crystal & symmetry & theory & result \\
\hline
C24H16Cl4I2N4O4Ru2 & P-1 & r2SCAN+rVV10 & electrons per atom (filled shells, N 2p) 3.4; band centre from the valence band top (filled shells, N 2p) -5.18 eV; electrons per atom (filled shells, H 1s) 0.7; band centre from the valence band top (filled shells, H 1s) -6.22 eV; electrons per atom (filled shells, Ru 4d) 6.8; band centre from the valence band top (filled shells, Ru 4d) -2.54 eV \\
CoPdIrO6 & P-31c & r2SCAN+U & electrons per atom (filled shells, O 2p) 4.8; band centre from the Fermi level (filled shells, O 2p) -3.80 eV \\
MgAg3Zn4 & Immm & r²SCAN & electrons per atom (filled shells, Ag 4d) 9.9; band centre from the Fermi level (filled shells, Ag 4d) -5.52 eV; electrons per atom (filled shells, Zn 3d) 10; band centre from the Fermi level (filled shells, Zn 3d) -7.87 eV \\
La4Ni2Au & Cc & r²SCAN & electrons per atom (filled shells, Au 5d) 9.5; band centre from the Fermi level (filled shells, Au 5d) -5.03 eV \\